Calculated properties

Within r2SCAN+rVV10, Dy2CdTe4 (Fd-3m) is found to have a ⟨V_Bader⟩(Dy) of 17.8 Å^3, a ⟨V_Bader⟩(Cd) of 24.6 Å^3 and a ⟨V_Bader⟩(Te) of 46.0 Å^3.
Rb2YbMgAs2 (P-4m2) was studied in r2SCAN+rVV10, where its ⟨V_Bader⟩(Rb) equals 31.1 Å^3, its ⟨V_Bader⟩(Yb) equals 18.4 Å^3, its ⟨V_Bader⟩(Mg) equals 8.2 Å^3 and its ⟨V_Bader⟩(As) equals 48.0 Å^3.
Pd5In2Bi (I4/mmm) was studied in r²SCAN, where its ⟨V_Bader⟩(Pd) equals 17.7 Å^3, its ⟨V_Bader⟩(In) equals 15.8 Å^3 and its ⟨V_Bader⟩(Bi) equals 20.3 Å^3.
PdInSn (F-43m) was studied in r²SCAN, where its ⟨V_Bader⟩(Pd) equals 21.4 Å^3, its ⟨V_Bader⟩(In) equals 20.9 Å^3 and its ⟨V_Bader⟩(Sn) equals 24.0 Å^3.
Within r2SCAN+rVV10, Cu3ScTe4 (P-43m) is found to have a ⟨V_Bader⟩(Cu) of 16.8 Å^3, a ⟨V_Bader⟩(Sc) of 11.3 Å^3 and a ⟨V_Bader⟩(Te) of 35.1 Å^3.
WFeP8 (P-31c) was studied in r²SCAN, where its ⟨V_Bader⟩(W) equals 14.5 Å^3, its ⟨V_Bader⟩(Fe) equals 9.8 Å^3 and its ⟨V_Bader⟩(P) equals 14.9 Å^3.
SrSnB2S6 (R-3) was studied in r²SCAN, where its ⟨V_Bader⟩(Sr) equals 19.8 Å^3, its ⟨V_Bader⟩(Sn) equals 15.1 Å^3, its ⟨V_Bader⟩(B) equals 4.4 Å^3 and its ⟨V_Bader⟩(S) equals 30.4 Å^3.
NaY(CN2)2 (Pbcn) was studied in r²SCAN, where its ⟨V_Bader⟩(Na) equals 9.0 Å^3, its ⟨V_Bader⟩(Y) equals 13.1 Å^3, its ⟨V_Bader⟩(C) equals 7.3 Å^3 and its ⟨V_Bader⟩(N) equals 19.4 Å^3.
Within r2SCAN+rVV10, Ba5Bi2AsO (Cmc21) is found to have a ⟨V_Bader⟩(Ba) of 32.6 Å^3, a ⟨V_Bader⟩(Bi) of 62.4 Å^3, a ⟨V_Bader⟩(As) of 47.8 Å^3 and a ⟨V_Bader⟩(O) of 19.7 Å^3.
CsLiRhF6 (P312) was studied in r²SCAN, where its ⟨V_Bader⟩(Cs) equals 36.6 Å^3, its ⟨V_Bader⟩(Li) equals 3.0 Å^3, its ⟨V_Bader⟩(Rh) equals 10.6 Å^3 and its ⟨V_Bader⟩(F) equals 15.7 Å^3.
ordered Hg0.2Cd0.8Se (R3m) was studied in r2SCAN+rVV10, where its ⟨V_Bader⟩(Hg) equals 27.1 Å^3, its ⟨V_Bader⟩(Cd) equals 22.2 Å^3 and its ⟨V_Bader⟩(Se) equals 33.8 Å^3.
Within r2SCAN+rVV10, Fr2CuScCl6 (Fm-3m) is found to have a ⟨V_Bader⟩(Fr) of 36.7 Å^3, a ⟨V_Bader⟩(Cu) of 12.8 Å^3, a ⟨V_Bader⟩(Sc) of 9.8 Å^3 and a ⟨V_Bader⟩(Cl) of 27.8 Å^3.